Calculated properties

| Crystal | Symmetry | Theory | abs. cross section per particle volume (small sphere in water, 400–700 nm) [μm²/μm³] | abs. cross section per particle volume (small sphere in water, 700–1350 nm) [μm²/μm³] |
|---|---|---|---|---|
| IrRh5Hf2 | Pbam, No. 55 | DFT-r2SCAN | 12 | 3.6 |
| Co2NdB2 | I4/mmm, No. 139 | DFT-r2SCAN | 20 | 5.6 |
| Ga2In3Mg4 | C2/m, No. 12 | DFT-r2SCAN | 7.6 | 2.7 |
| CuIrZrSc | F-43m, No. 216 | DFT-r2SCAN | 19 | 7.0 |